| Crystal | Space group | Functional | Remark | Alloy formation energy referenced to the Im-3m phases of thallium and silver [meV per atom] |
|---|---|---|---|---|
| Tl3Ag | Fm-3m | PBE+D3(BJ) | doubtful: the cell and its end members may not have kept one structure | 128.8 |